First-principles data

DFT (r2SCAN) predicts that ThRhSn (space group P6̄2m) has a D(EF) of 0.22 per eV per atom.

DFT (r2SCAN) predicts that Zr₄Ir (space group I4/m) has a D(EF) of 1.03 per eV per atom.